Computed values

bare W(110) slab, H2O adsorbed on a full inhibitor layer of bis(dimethylamino)dimethylsilane (bound by SiMe2(NMe2)2 → SiC4H12N* + C2H6N*; 1.3 per nm²), 1.48 nm² cell, gas at 10 Pa / transition-state theory on optB88-vdW//r²SCAN+rVV10 (remark: r2SCAN+rVV10 missed its lab check on layers' densities and losses) / log10 of the equilibrium fractional coverage by the intact molecule, ignoring reactions (250 °C): -10.4
a-SiO₂ with a surface OH coverage of 4.1 per nm², SiH3(NSi2H6) adsorbed, 1.45 nm² cell, gas at 10 Pa / transition-state theory on rev-vdW-DF2//r²SCAN+rVV10 (remark: not checked against measurements; one patch of a glass that a learned potential made; the slab has a lower form) / log10 of the equilibrium fractional coverage by the intact molecule, ignoring reactions (250 °C): -7.8